{"formula": "monoclinic Sc₃CuPt", "sg": "P2/m, #10", "xc": "vdW-DF3-opt2", "density of states within about 0.2 eV of the Fermi level [states/eV per atom]": 0.949}
{"formula": "PdNb2Se6", "sg": "C2/m", "xc": "r2SCAN+D3(BJ)", "density of states within about 0.2 eV of the Fermi level [states/eV per atom]": 0.518}
{"formula": "HfZrTaTe6", "sg": "P3m1", "xc": "rev-vdW-DF2", "density of states within about 0.2 eV of the Fermi level [states/eV per atom]": 0.476}
{"formula": "V3NiN", "sg": "Pm-3m", "xc": "BEEF-vdW", "density of states within about 0.2 eV of the Fermi level [states/eV per atom]": 1.005, "shear modulus (Hill average) [GPa]": 91.94, "Young's modulus (Hill average) [GPa]": 242.6, "elastic constant C11 [GPa]": 395.9, "elastic constant C12 [GPa]": 137.8, "elastic constant C44 [GPa]": 73.07}
{"formula": "Sc2RuPt", "sg": "Fm-3m", "xc": "vdW-DF2", "density of states within about 0.2 eV of the Fermi level [states/eV per atom]": 0.350, "mean Fermi velocity [10⁵ m/s]": 5.021}
{"formula": "orthorhombic Ta₅TiGa₂C₂", "sg": "Amm2, #38", "xc": "r2SCAN+SOC", "density of states within about 0.2 eV of the Fermi level [states/eV per atom]": 0.381}
{"formula": "Zr3Rh", "sg": "Pm-3n", "case": "on the lattice of Nb3Rh", "xc": "r²SCAN", "density of states within about 0.2 eV of the Fermi level [states/eV per atom]": 0.987, "shear modulus (Hill average) [GPa]": 28.52, "Young's modulus (Hill average) [GPa]": 82.14, "elastic constant C11 [GPa]": 322.4, "elastic constant C12 [GPa]": 179.7, "elastic constant C44 [GPa]": 13.72}
{"formula": "orthorhombic PtAgCuAl", "sg": "Pmmm, #47", "case": "+1.6% biaxial (001) strain at constant perpendicular cell length", "xc": "PBEsol", "density of states within about 0.2 eV of the Fermi level [states/eV per atom]": 0.384, "mean Fermi velocity [10⁵ m/s]": 6.920, "energy relative to the unstrained cell [meV/atom]": 8.199, "mean in-plane stress, positive in tension [GPa]": 5.724}